DFT results

Task: estimate the ωB97X-D3(BJ) result for gaseous Sc(CH3CH(CH3)O)Br2.
Answer: dipole moment 4.01 D

Task: estimate the ωB97M-V without VV10//ωB97X-D3(BJ) result for gaseous MnCp(C2Me2)(CO) (name: (2-butyne)(carbonyl)(cyclopentadienyl)manganese) (remark: a ground state's spin is unsure).
Answer: dipole moment 2.22 D

Q: What does ωB97X-D3(BJ) give for gaseous PtHCl2F(CO)2?
A: The dipole moment is 4.74 D.

Task: estimate the rev-vdW-DF2 result for gaseous Cr(C9H14Si)2 (C9H14Si has SMILES C[Si](C)(C)c1ccccc1) (from the crystal with space group P212121, 4 formula units per primitive cell).
Answer: dipole moment 0.01 D and mean Cr-C bond length 2.139 Å

Q: What does rev-vdW-DF2 give for gaseous Os(C10H16)(cod) (C10H16 has SMILES C=C[CH-]CCC(C)=C([CH2-])C) (from the crystal with space group Pbca, 8 formula units per primitive cell, hypothetical packing copied from the Ru analogue)?
A: The dipole moment is 1.31 D and the mean Os-C bond length is 2.229 Å.

Task: estimate the ωB97M-V without VV10//ωB97X-D3(BJ) result for gaseous Si(OMe)3(Me-amd) (name: (N,N'-dimethylacetamidinato)trimethoxysilane).
Answer: dipole moment 2.65 D

Q: What does ωB97M-V without VV10//ωB97X-D3(BJ) give for gaseous Ti(C5Me5)H3 (name: trihydrido(pentamethylcyclopentadienyl)titanium)?
A: The dipole moment is 2.97 D.

Task: estimate the ωB97M-V without VV10//ωB97X-D3(BJ) result for gaseous Cr(CO)4(PMe3) (name: tetracarbonyl(trimethylphosphine)chromium).
Answer: dipole moment 5.99 D

Task: estimate the ωB97X-D3(BJ) result for gaseous TiCp(OH)2Cl.
Answer: dipole moment 3.79 D

Q: What does ωB97X-D3(BJ) give for gaseous ScH2Br?
A: The dipole moment is 0.90 D.

Task: estimate the ωB97X-D3(BJ) result for gaseous BCl2N(C(CH3)(NCH(CH3)2))(CH(CH3)2).
Answer: dipole moment 6.17 D

Q: What does ωB97X-D3(BJ) give for gaseous GeH2(OH)2?
A: The dipole moment is 0.04 D.

Q: What does ωB97X-D3(BJ) give for gaseous SiHClFSiF3?
A: The dipole moment is 1.42 D.

Task: estimate the ωB97X-D3(BJ) result for gaseous CH3N(CH3)Si(N(CH3)2)(SiHCl2)N(CH3)CH3.
Answer: dipole moment 3.30 D

Task: estimate the ωB97X-D3(BJ) result for gaseous RhH(CH3O)(EtCp)(CO).
Answer: dipole moment 3.08 D

Q: What does ωB97M-V without VV10//ωB97X-D3(BJ) give for gaseous PH(NEt2)2 (name: bis(diethylamino)phosphine)?
A: The dipole moment is 1.78 D.